Simulation summary

Calculations on interstitial Au in β-Si3N4 in P63/m (net spin 0 μB at charge +1 and 1 μB at charge 0) with DFT-r2SCAN (remark: such energies were too low in their lab check) yield a vertical emission energy if radiative (electron capture at charge +1) of 1.52 eV, a vertical photoionization energy (electron release from charge 0) of 3.36 eV, a vertical emission energy if radiative (hole capture at charge 0) of 1.63 eV and a vertical photoionization energy (hole release from charge +1) of 3.47 eV.
With ωB97X-D3(BJ), we obtain for the gas-phase reaction MoO$_{2}$F$_{2}$ + HCOOH → MoO$_{2}$(HCOO)F + HF a reaction entropy at 298 K and 1 bar of -27.5 J/(mol K) and a zero-point contribution to the reaction enthalpy of -6.6 kJ/mol.
Calculations on gaseous FeH(CO)2 (name: dicarbonylhydridoiron) with B2GP-PLYP-D3(BJ)//ωB97X-D3(BJ) (remark: a ground state's spin is unsure; spin-contaminated) yield an electronic energy of the doublet relative to the quartet of -0.33 eV.
Calculations on perovskite BaTiO$_{3}$ with 1 Ti replaced by Zr in a supercell of 8 formula units (fully relaxed, space group R3m, pseudocubic a ≤ b ≤ c, single-domain response at constant strain, 0 K) with DFT-PBEsol (remark: the same calculation in r2SCAN+rVV10 missed its lab check; the cell is polar, so this may be a frozen ferroelectric's response) yield a mean static permittivity of 44.9, a static permittivity along a of 44.9, a static permittivity along b of 44.9 and a static permittivity along c of 44.9.
Calculations on benzaldehyde adsorbed on clean tungsten (110) surface (surface cell area 1.13 nm²) with transition-state theory on optB88-vdW//r2SCAN+rVV10 (remark: not checked against measurements) yield a Arrhenius activation energy of molecular desorption (250 °C) of 3.92 eV, a log10 of the rate constant of molecular desorption in s⁻¹ (150 °C) of -26.7, a log10 of the rate constant of molecular desorption in s⁻¹ (250 °C) of -17.8, a log10 of the rate constant of molecular desorption in s⁻¹ (350 °C) of -11.7 and a log10 of the rate constant of molecular desorption in s⁻¹ (450 °C) of -7.4.
Calculations on the aqueous cleavage of the Si-H bond of Si(SiH3)(NH2)(OH)-H (a cluster model of silicon with nitrogen) by F⁻ (3 added explicit waters, c(etchant) = 1 mol/L, along the associative path) with ωB97M-V/SMD//B3LYP-D4 (remark: this method missed its lab check) yield an electronic energy of the third intermediate relative to the separated reactants (adduct) of -62.1 kJ/mol, an electronic energy of the fourth transition state relative to the separated reactants (Si-H breaks) of -5.9 kJ/mol, an electronic energy of the fourth intermediate relative to the separated reactants (with the bond broken and a new group on the center) of -38.9 kJ/mol, an electronic energy of the fifth transition state relative to the separated reactants (H transfer) of -24.1 kJ/mol and an electronic energy of the product complex relative to the separated reactants of -108.9 kJ/mol.
With RPBE, we obtain for a Si dangling bond (backed by three N) near the interface of Si3N4 on GaN(1-100) (5.0 Å into the amorphous Si3N4 from interface 2, total charge 0, reaction: Si• + H2 → Si-H + H) (remark: one path at one site in one model; the released atom ends up bonded, not free; an end point may not be fully relaxed; the bonds that change differ from those named; more than one step, with one saddle converged; not checked against measurements) a forward barrier of 0.51 eV.
With HSE06 on r2SCAN geometries, we obtain for 3C-SiC (F-43m) with N on 6.25% of the C sites (3.0×10²¹ cm⁻³) (periodic array of neutral dopants, at the undoped r2SCAN lattice, no spin-orbit coupling) (remark: this method missed its lab check) a calculated change in the band gap on doping (between the host-like band edges) of -0.039 eV.
Calculations on diffusion of the Al self-interstitial along the coincidence interface of RuAl(110) with Ti-terminated TiN(111) (13:21 supercell match, relative rotation 11.3°, with the strain (1.7% and -1.2%) applied to TiN) with RPBE (remark: the same calculation in r2SCAN missed its lab check; an idealized interface; the defect's lowest form includes an antisite, and might come apart; may depend on the cell's width; a path might leave an antisite behind) yield a migration barrier in the easiest direction minus the bulk's of 0.65 eV and a migration barrier in the easiest direction minus the bulk's, plus the segregation energy of -1.02 eV.
With LAK on r2SCAN geometries, we obtain for an O atom (bonded to 4 In at 2.19 to 2.36 Å) in amorphous In-Ga oxide (In:Ga = 3:1) (defect-free, quenched sample 1) (remark: such values missed their lab check; a learned potential made the glass) a quadrupole coupling C_Q of ¹⁷O of -1.63 MHz.
With scalar-relativistic LDA, we obtain for an isolated pair of neutral Cs and Ta atoms (lowest electronic state found, relative to the separate atoms) (remark: not checked against measurements) an interaction energy (0.9 Å apart) of 484.9 eV, an interaction energy (1 Å apart) of 310.8 eV and an interaction energy (1.1 Å apart) of 202.7 eV.
Calculations on SiMe4 adsorbed on bare Ni(111) (molecular adsorption, coverage 1.20 nm⁻²) with r2SCAN+rVV10 (remark: this method missed its lab check) yield an adsorption energy (negative if bound) of -0.52 eV.
Calculations on the vapor-phase elimination of atomic H from C$_{2}$H$_{3}$Cl to give CHClCH (parent molecule: chloroethylene) with CCSD(T)//ωB97X-D3(BJ) (remark: not checked against measurements) yield a bond dissociation energy at 0 K of 4.77 eV.
Calculations on C on Al's site in wurtzite AlN in P63mc (charge +1, no free-carrier scattering, 1e20 defects/cm³, averaged over directions) with HSE06 (partly with r2SCAN force constants) + T-matrix and Boltzmann transport (remark: the same calculation in r2SCAN missed its lab check on dopants that give free carriers) yield a lattice thermal conductivity at 300 K (with only the defect's mass change) of 297 W/(m K).
With LAK on r2SCAN geometries, we obtain for an O atom (neighbours Zn at 1.98 Å (which has 4 O), Ga at 2.13 Å (4 O), In at 2.17 Å (5 O), In at 2.25 Å (5 O); 2.69 Å from the defect) at an O vacancy (charge +1; the missing O was bonded to 2 Ga and 1 Zn; nearest metals Ga at 1.8 Å, Zn at 2.1 Å, Ga at 2.5 Å, In at 3.4 Å and In at 3.7 Å) in low-density amorphous structure of InGaZnO$_{4}$ at 5.24 grams per cubic centimetre (remark: a learned potential made the glass; this form is never the stable one in HSE06) a net s spin on the atom (in its PAW sphere) of 0.008 electrons and a net p spin on the atom (in its PAW sphere) of 0.061 electrons.
With RPBE//rev-vdW-DF2, we obtain for adsorbed CH$_{2}$C(CH)CCH on the Ru/Si-terminated (110) surface of CsCl-type RuSi (remark: the same calculation in rev-vdW-DF2 missed its lab check) a formation energy (against CH4(g) and H2(g)) of 8.34 eV.
Calculations on a free-standing (001) film of 6 cation layers cut from antipolar orthorhombic (Pbca) HfO2 (indexed on a 10.0 × 5.2 × 5.0 Å cell, with 5 H2O taken up on each face per 52 Å² cell) with r2SCAN+rVV10 (remark: not checked against measurements; some molecules are loosely bound and turn easily; sensitive to the arrangement of H; the k-mesh can miss a band edge) yield an electron affinity (from the bulk band edge, mean of both faces) of 1.42 eV.
With r2SCAN-D4//ωB97X-D3(BJ), we obtain for the product complex of the gas-phase protolysis Cu(Me-amd) + HI → CuI + HMe-amd (singlet; HMe-amd: N,N'-dimethylacetamidine, Me-amd: N,N'-dimethylacetamidinate) (remark: not checked against measurements) an enthalpy at 298 K relative to the separated reactants of -317.9 kJ/mol.
With rev-vdW-DF2, we obtain for cubic cobalt disilicide (210) in Fm-3m (outer planes as cut: Co/Si2/Co/Si2 at depths of 0.0/0.6/1.2/1.8 Å) (remark: not checked against measurements) a work function of 4.63 eV. Measurements on CoSi2 (Fm-3m) find a work function of 4.4 eV.
With r2SCAN-D4//ωB97X-D3(BJ), we obtain for the gas-phase dissociative ionization e⁻ + MoOCl(NH2) → MoCl(NH2)⁺ + O + 2 e⁻ (remark: not checked against measurements; a ground state's spin is unsure) a thermochemical threshold energy at 0 K of 14.21 eV.
With HSE06 ΔSCF, we obtain for a Hf atom (bonded to 7 O at 2.04 to 2.25 Å; 6.2 Å into the monoclinic HfO2 from the interface) in a stack of monoclinic HfO2(001) on amorphous SiO2 (remark: atoms' shifts narrowly missed their lab check; one small model of the interface; the frozen core made Hf's shifts 21% too large in test molecules) a core-level Hf 4f binding-energy shift (relative to the mean line inside the monoclinic HfO2) of 0.06 eV.
Calculations on a free pair of neutral gold atoms (most stable electronic state found, E = 0 for the dissociated atoms) with scalar-relativistic r2SCAN (remark: not checked against measurements) yield an interaction energy (1.6 Å apart) of 24.05 eV, an interaction energy (1.8 Å apart) of 7.815 eV, an interaction energy (2 Å apart) of 0.974 eV, an interaction energy (2.2 Å apart) of -1.639 eV and an interaction energy (2.4 Å apart) of -2.384 eV.
Calculations on the dissociation of adsorbed CH$_{2}$NH$_{2}$ to adsorbed CH$_{2}$ and NH$_{2}$ on Si-terminated TiSi(210) (lattice constants b < c < a) with harmonic transition-state theory on RPBE//rev-vdW-DF2 yield a log10 of the forward rate constant in s⁻¹ (200 °C) of 3.6, a log10 of the forward rate constant in s⁻¹ (300 °C) of 5.4, a log10 of the forward rate constant in s⁻¹ (400 °C) of 6.6 and a log10 of the backward rate constant in s⁻¹ (300 °C, per site at unit coverages) of -0.2.
Calculations on decomposition of chemisorbed OH into hydrogen and oxygen adatoms on Ir(111) pre-covered with 9.7 oxygen atoms per nm² (supercell area of 1.03 nm²) with harmonic transition-state theory on rev-vdW-DF2 (remark: this method missed its lab check on clean surfaces' barriers; the layer rearranges into a higher form than its reference, and a lower one may exist; the barrier may be too high, as the path starts above the reactants' lowest state; the search may have missed a lower arrangement of the layer) yield a log10 of the forward rate constant in s⁻¹ (200 °C) of -4.2, a log10 of the forward rate constant in s⁻¹ (300 °C) of -1.4, a log10 of the forward rate constant in s⁻¹ (400 °C) of 0.6 and a log10 of the backward rate constant in s⁻¹ (300 °C, per site at unit coverages) of 6.4.
Calculations on CH$_{3}$Cl* → CH$_{3}$* + Cl* on the Si/Ti-terminated C54-TiSi$_{2}$(131) surface (lattice parameters a < b < c) with optB88-vdW//rev-vdW-DF2 (remark: the same calculation in rev-vdW-DF2 missed its lab check) yield an activation barrier from the adsorbed reactant of 0.50 eV and an energy of the transition state relative to the gas-phase reactant of -0.47 eV.
Calculations on monoclinic (P21/c) ZrO2 with N on 3.12% of the anion sites and H on 3.12% of the anion sites (fully relaxed Zr$_{32}$O$_{60}$N$_{2}$H$_{2}$ supercell) with r2SCAN+rVV10 yield a density of 5.771 g/cm³ and an effective polar phonon frequency of 362 cm-1.
Calculations on the etch step (*O)3Si(CH3) + HF(g) + HF(g) → (*O)3SiF + CH4(g) + HF(g) (HF replacing CH3, with a second HF as the proton's relay) on amorphous SiO2 with 4.1 Si-CH3 per nm² (at the Si that starts bonded to O at 1.61, O at 1.64, O at 1.66 and C at 1.84 Å, whose 1.84 Å bond breaks, 1.45 nm² cell) with HSE06-D3(BJ)//r2SCAN+rVV10 with a CCSD(T) cluster correction (remark: r2SCAN+rVV10 missed its lab check on barriers; a higher saddle may lie on the way; may include the release of crowding strain; one patch of a glass that a learned potential made; one site of one small amorphous model) yield an activation barrier (from the adsorbed state) of 2.74 eV, a transition-state energy (relative to the separated reactants) of 1.94 eV and a reverse barrier (from the adsorbed products) of 4.10 eV.
Calculations on SF$_{6}$/Si(100)-p(2×2), clean surface with buckled dimers (coverage 0.85 per nm², reacted: split into SF3 (on Si) and 3 × F (on Si), 3 S-F bonds opened) with ωB97M-V//r2SCAN+rVV10 (remark: the same calculation in r2SCAN+rVV10 missed its lab check; other products may be lower) yield a reactive adsorption energy from the gas (negative if exothermic) of -9.40 eV.
Calculations on the reaction RuF5* + AlCl3* → AlCl3F* + RuF4* on Al-terminated RuAl(100) with RPBE//rev-vdW-DF2 yield an activation barrier from the separately adsorbed reactants of 0.68 eV.
Calculations on the gas-phase dissociation SiH3Me → SiH2Me + H with r2SCAN-D4//ωB97X-D3(BJ) (remark: not checked against measurements) yield a bond dissociation energy at 0 K of 3.74 eV.
With scalar-relativistic r2SCAN, we obtain for a pair of neutral Li and Nb atoms in vacuum (lowest state found, V(r)/(Z_1Z_2e²/4πε_0r)) (remark: not checked against measurements) a screening function (1.4 Å apart) of 0.00471, a screening function (1.5 Å apart) of 0.00332, a screening function (1.6 Å apart) of 0.00222, a screening function (1.8 Å apart) of 0.000711, a screening function (2 Å apart) of -0.000237 and a screening function (2.2 Å apart) of -0.000819.
With transition-state theory on HSE06-D3(BJ)//r2SCAN+rVV10, we obtain for the etch step CH3Cl(g) → CH3 (on 1 O) + Cl (on 2 Zn) (CH3Cl breaking its C-Cl bond) on pristine wurtzite ZnO(10-10) (cell area 1.34 nm²) (remark: not checked against measurements) a log10 of the rate of crossing the barrier in s⁻¹ (from the gas at 1 Torr, per free site, 250 °C) of -4.7, a log10 of the rate of crossing the barrier in s⁻¹ (from the gas at 1 Torr, per free site, 600 °C) of -1.7, a log10 of the rate constant of crossing the barrier in s⁻¹ (from the adsorbed state, 25 °C) of -11.2, a log10 of the rate constant of crossing the barrier in s⁻¹ (from the adsorbed state, 250 °C) of -1.2 and a log10 of the rate constant of crossing the barrier in s⁻¹ (from the adsorbed state, 600 °C) of 4.1.